Computed values

MS-PBEl gives Pt4Ni3Ga (space group I4/mmm) a total magnetic moment per atom of 0.41 μB per atom.
DFT-r2SCAN predicts that EuNi2In2 intermetallic (space group C2/m) has a total magnetic moment per atom of 1.39 μB per atom.